Calculated properties

DFT-LDA run on vacancy-ordered double perovskite HfCs₂I₆ finished: minimum optical phonon frequency ω_min at the Γ point (imaginary modes negative) = 15.92 cm-1
DFT (r2SCAN) run on rhombohedral CaLi₄As₂ in R3̄m finished: orientationally averaged effective hole mass (harmonic average) = 0.367 mₑ
hybrid DFT (HSE06) run on trigonal FeInPbF₆ in P3m1 finished: ρ = 5.573 g/cm3, mean nearest-neighbor separation = 2.044 Å, cell length a = 5.880 Å, length of lattice vector c = 4.894 Å, average Pb-site bond length (12 nearest neighbors) = 3.123 Å
PET-OMat-S+D3(BJ) (machine-learned potential) run on K2CdSiSe4 in I-4 finished: E_form = -0.85 eV atom⁻¹